Simulation summary

Li$_3$Cu$_2$Zn$_4$ (P$\bar{3}$m1, #164)
functional: r²SCAN
bulk modulus: 73 GPa

Ti$_5$MoB$_4$C$_2$N$_2$ (R$\bar{3}$m, #166)
functional: r²SCAN
volume: 9 Å³ per atom

Sr$_2$Hg$_4$Nb$_3$O$_{10}$ (Cmmm, #65)
functional: r2SCAN+rVV10
formation energy: -2.4 eV per atom

(01$\bar{1}$8)-oriented CaLuHf$_2$N$_4$ surface (R$\bar{3}$m, #166)
functional: r²SCAN
work function: 1.8 eV

Mn$_{13}$Co$_{10}$B$_6$ (Fm$\bar{3}$m, #225)
functional: r²SCAN
remark: the magnetic order is undecided
net magnetic moment: 0.3 μB per atom

Dy3O4F (R-3m), temperature: 300
functional: Boltzmann equation in the hybrid HSE06
mean lattice thermal conductivity at 300 K by the Boltzmann equation in HSE06: 2.85 W/(m K)
lattice thermal conductivity in its worst direction at 300 K by the Boltzmann equation in HSE06: 2.16 W/(m K)
ratio of the best direction's lattice thermal conductivity to the worst's at 300 K by the Boltzmann equation in HSE06: 1.48
mean width of the phonons, as a share of their frequency, at 300 K by the Boltzmann equation in HSE06: 4.04 %
share of the lattice thermal conductivity that is tunnelling between modes at 300 K by the Boltzmann equation in HSE06: 17.44 %

PbTi$_3$O$_7$ (Cm, #8)
functional: HSE
static dielectric constant: 44

AuAlSnTe$_4$ (I$\bar{4}$, #82)
functional: HSE06+D3
formation energy: -0.2 eV per atom